Simulation summary

Task: estimate the PBE+U result for Na2MnV3O8 (R3c).
Answer: largest on-site spin moment 4.580 μ_B